crystal; case; method; remark; result
vacuum-separated HfO2 (001) slab containing 6 cation planes and constructed from the non-centrosymmetric orthorhombic structure (space group Pca2_1); polar axis c, 1×2 cell, with 2 × (OH⁻ added on the positive face and H⁺ added on the negative face), doped with 1 Nb for Hf and 1 N for O per 52 Å² cell, dopants in the middle layers; r2SCAN+rVV10; "not checked against measurements; sensitive to the arrangement of H; its sign can depend on which middle layer the dopants took"; doping-induced shift of the vacuum level at the positive polar face relative to that at the negative polar face 0.14 eV
a free-standing (100) film of 6 cation layers cut from polar orthorhombic (Pca21) Hf0.5Zr0.5O2; polar axis c, Hf and Zr in alternate planes, 1×2 cell, bare, doped with 2 Y for Hf and 1 O vacancy per 51 Å² cell, dopants in the middle layers; PBEsol on r2SCAN+rVV10 geometries; "not checked against measurements; the doped film is only metastable; its sign can depend on which middle layer the dopants took"; doping-induced change in the vacuum-level step (face with the higher undoped vacuum level minus face with the lower) -0.40 eV
vacuum-separated Hf0.5Zr0.5O2 (100) slab containing 6 cation planes and constructed from the non-centrosymmetric orthorhombic structure (space group Pca2_1); polar axis c, Hf and Zr in alternate planes, 1×2 cell, bare, doped with 2 La for Hf and 1 O vacancy per 51 Å² cell, dopants in the middle layers; LDA on r2SCAN+rVV10 geometries; "not checked against measurements; the doped film is only metastable; its sign can depend on which middle layer the dopants took"; doping-induced change in the vacuum-level step (face with the higher undoped vacuum level minus face with the lower) -0.68 eV
vacuum-separated HfO2 (001) slab containing 6 cation planes and constructed from the non-centrosymmetric orthorhombic structure (space group Pca2_1); 1×2 slab, polar c axis, OH⁻ and H⁺ adsorbed on the positive and negative faces respectively (2 each), 1 Ba-for-Hf substitution and 1 O vacancy, counts per 52 Å² cell, dopants mid-slab; PBEsol on r2SCAN+rVV10 geometries; "not checked against measurements; the doped film is only metastable; includes a lasting rearrangement of the host; sensitive to the arrangement of H; its sign can depend on which middle layer the dopants took"; doping-induced shift of the vacuum level at the positive polar face relative to that at the negative polar face -0.41 eV
a free-standing (001) film of 6 cation layers cut from polar orthorhombic (Pca21) Hf0.5Zr0.5O2; polar axis c, Hf and Zr in alternate planes, 1×2 cell, with 2 × (OH⁻ added on the positive face and H⁺ added on the negative face), doped with 1 Ge for Hf per 53 Å² cell, dopants in the outermost cation layer at the polarization's negative face; PBEsol on r2SCAN+rVV10 geometries; "not checked against measurements; includes a lasting rearrangement of the host; sensitive to the arrangement of H"; doping-induced shift of the vacuum level at the positive polar face relative to that at the negative polar face -1.25 eV
vacuum-separated HfO2 (001) slab containing 6 cation planes and constructed from the non-centrosymmetric orthorhombic structure (space group Pca2_1); 1×2 slab, polar c axis, OH⁻ and H⁺ adsorbed on the positive and negative faces respectively (2 each), 2 In-for-Hf substitution and 1 O vacancy, counts per 52 Å² cell, dopants mid-slab; PBEsol on r2SCAN+rVV10 geometries; "not checked against measurements; sensitive to the arrangement of H; its sign can depend on which middle layer the dopants took"; doping-induced shift of the vacuum level at the positive polar face relative to that at the negative polar face -1.36 eV
vacuum-separated ZrO2 (001) slab containing 6 cation planes and constructed from the non-centrosymmetric orthorhombic structure (space group Pca2_1); polar axis along c, 1×2 supercell (53 Å²) with 2 OH⁻ adsorbed on the positive surface and 2 H⁺ on the negative, 1 Si substituting for Zr in the negative surface's outermost cation layer; PBEsol on r2SCAN+rVV10 geometries; "not checked against measurements; sensitive to the arrangement of H"; doping-induced shift of the vacuum level at the positive polar face relative to that at the negative polar face -0.94 eV
vacuum-separated HfO2 (001) slab containing 6 cation planes and constructed from the non-centrosymmetric orthorhombic structure (space group Pca2_1); polar axis c, 1×2 cell, with 2 × (OH⁻ added on the positive face and H⁺ added on the negative face), doped with 1 La for Hf and 1 F for O per 52 Å² cell, dopants in the outermost cation layer at the polarization's negative face; LDA on r2SCAN+rVV10 geometries; "not checked against measurements; sensitive to the arrangement of H"; doping-induced shift of the vacuum level at the positive polar face relative to that at the negative polar face 0.21 eV
vacuum-separated HfO2 (001) slab containing 6 cation planes and constructed from the non-centrosymmetric orthorhombic structure (space group Pca2_1); 1×2 slab, polar c axis, OH⁻ and H⁺ adsorbed on the positive and negative faces respectively (2 each), 2 Dy-for-Hf substitution and 1 O vacancy, counts per 52 Å² cell, dopants mid-slab; r2SCAN+rVV10; "not checked against measurements; the doped film is only metastable; sensitive to the arrangement of H; its sign can depend on which middle layer the dopants took"; doping-induced shift of the vacuum level at the positive polar face relative to that at the negative polar face -1.47 eV
a free-standing (100) film of 6 cation layers cut from polar orthorhombic (Pca21) Hf0.5Zr0.5O2; polar axis c, Hf and Zr in alternate planes, 1×2 cell, bare, doped with 1 Si for Hf per 51 Å² cell, dopants in the middle layers; PBEsol on r2SCAN+rVV10 geometries; "not checked against measurements; includes the doped film's leaving its phase; its sign can depend on which middle layer the dopants took"; doping-induced change in the vacuum-level step (face with the higher undoped vacuum level minus face with the lower) -0.04 eV
a free-standing (001) film of 6 cation layers cut from polar orthorhombic (Pca21) HfO2; polar axis c, 1×2 cell, with 2 × (OH⁻ added on the positive face and H⁺ added on the negative face), doped with 1 Ce for Hf per 52 Å² cell, dopants in the outermost cation layer at the polarization's negative face; PBEsol on r2SCAN+rVV10 geometries; "not checked against measurements; sensitive to the arrangement of H"; doping-induced shift of the vacuum level at the positive polar face relative to that at the negative polar face -0.53 eV
a free-standing (001) film of 6 cation layers cut from polar orthorhombic (Pca21) HfO2; polar axis c, 1×2 cell, with 2 × (OH⁻ added on the positive face and H⁺ added on the negative face), doped with 1 Be for Hf and 1 O vacancy per 52 Å² cell, dopants in the outermost cation layer at the polarization's negative face; r2SCAN on r2SCAN+rVV10 geometries; "not checked against measurements; includes a lasting rearrangement of the host; sensitive to the arrangement of H"; doping-induced shift of the vacuum level at the positive polar face relative to that at the negative polar face -0.37 eV
a free-standing (100) film of 6 cation layers cut from polar orthorhombic (Pca21) Hf0.5Zr0.5O2; polar axis c, Hf and Zr in alternate planes, 1×2 cell, bare, doped with 2 Gd for Hf and 1 O vacancy per 51 Å² cell, dopants in the middle layers; r2SCAN on r2SCAN+rVV10 geometries; "not checked against measurements; the doped film is only metastable; its sign can depend on which middle layer the dopants took"; doping-induced change in the vacuum-level step (face with the higher undoped vacuum level minus face with the lower) -0.44 eV
vacuum-separated HfO2 (001) slab containing 6 cation planes and constructed from the non-centrosymmetric orthorhombic structure (space group Pca2_1); polar axis along c, 1×2 supercell (52 Å²) with 2 OH⁻ adsorbed on the positive surface and 2 H⁺ on the negative, 1 Ti substituting for Hf in the positive surface's outermost cation layer; r2SCAN+rVV10; "not checked against measurements; sensitive to the arrangement of H"; doping-induced shift of the vacuum level at the positive polar face relative to that at the negative polar face -0.11 eV
vacuum-separated ZrO2 (001) slab containing 6 cation planes and constructed from the non-centrosymmetric orthorhombic structure (space group Pca2_1); polarization along c, 1×2 surface cell, positive and negative polar surfaces bearing 2 OH⁻ and 2 H⁺ respectively, Al-doped (2 on Zr sites, with 1 O vacancy, per 53 Å² cell), dopants in the surface cation layer on the negative side; r2SCAN on r2SCAN+rVV10 geometries; "not checked against measurements; includes a lasting rearrangement of the host; sensitive to the arrangement of H"; doping-induced shift of the vacuum level at the positive polar face relative to that at the negative polar face -1.02 eV
a free-standing (001) film of 6 cation layers cut from polar orthorhombic (Pca21) HfO2; polar axis c, 1×2 cell, with 2 × (OH⁻ added on the positive face and H⁺ added on the negative face), doped with 1 Ta for Hf and 1 N for O per 52 Å² cell, dopants in the outermost cation layer at the polarization's negative face; LDA on r2SCAN+rVV10 geometries; "not checked against measurements; includes a lasting rearrangement of the host; sensitive to the arrangement of H"; doping-induced shift of the vacuum level at the positive polar face relative to that at the negative polar face -1.42 eV
a free-standing (001) film of 6 cation layers cut from polar orthorhombic (Pca21) HfO2; polar axis c, 1×2 cell, with 2 × (OH⁻ added on the positive face and H⁺ added on the negative face), doped with 1 N for O and 1 F for O per 52 Å² cell, dopants in the middle layers; r2SCAN on r2SCAN+rVV10 geometries; "not checked against measurements; sensitive to the arrangement of H; its sign can depend on which middle layer the dopants took"; doping-induced shift of the vacuum level at the positive polar face relative to that at the negative polar face -0.28 eV